SrLa3MgAlO8 (Amm2), (110) surface, ending in SrLa3MgAlO8 over SrLa3MgAlO8, from the bulk band edges
functional: HSE06 hybrid DFT
electron affinity: 0.90 eV

double perovskite GdO$_6$SbSr$_2$ (010) surface, top layer O, then O and SrO, from the bulk band edges
functional: r2SCAN meta-GGA
electron affinity: 1.83 eV

Ba$_6$Fe$_8$S$_{15}$ (110) surface (No. 87), top layer a half-occupied layer of Ba$_2$S, then S, from the bulk band edges
functional: HSE06 hybrid DFT
electron affinity: 2.70 eV

Mn$_3$Pr$_2$S$_{12}$Sb$_4$ (001) surface (No. 2), top layer Sb (out of SbS), then S, S, S, Sb, Pr, S, S, Mn, S, S, Pr, Sb, S, S, S, Mn, SbS and SbS, from the bulk band edges
functional: r2SCAN meta-GGA
remark: 4f levels left out
electron affinity: 3.04 eV

NaPrTiO4 (P4/nmm), (101) surface, ending in O over Pr, from the bulk band edges
functional: r2SCAN meta-GGA
remark: 4f levels left out
electron affinity: 2.19 eV

As$_2$Bi$_4$S$_3$ (0001) surface (No. 164), top layer S, then Bi, from the bulk band edges
functional: HSE06 hybrid DFT
electron affinity: 5.23 eV

CaO2 (Pna21), (210) surface, ending in O over Ca, from the bulk band edges
functional: r2SCAN meta-GGA
electron affinity: 0.54 eV

BaO$_3$Sr$_2$ (10$\bar{1}$2) surface (No. 164), top layer BaO3Sr2, then BaO3Sr2, from the bulk band edges
functional: HSE06 hybrid DFT
electron affinity: 0.28 eV

O$_7$Sn$_2$Sr$_3$ (111) surface (No. 63), top layer O, then 2 Sr, from the bulk band edges
functional: HSE06 hybrid DFT
electron affinity: 1.49 eV

O$_3$Pb$_2$ (001) surface (No. 14), top layer Pb (out of PbO), then O, O (out of PbO), Pb, O, O, Pb, PbO, O, O, PbO and Pb, from the bulk band edges
functional: r2SCAN meta-GGA
electron affinity: 4.12 eV

half-Heusler AsCoTi (110) surface, top layer AsCoTi, then AsCoTi, from the bulk band edges
functional: HSE06 hybrid DFT
electron affinity: 2.82 eV

CuO$_8$P$_2$Sr$_2$ (20$\bar{1}$) surface (No. 12), top layer Sr, then O, from the bulk band edges
functional: HSE06 hybrid DFT
electron affinity: 1.87 eV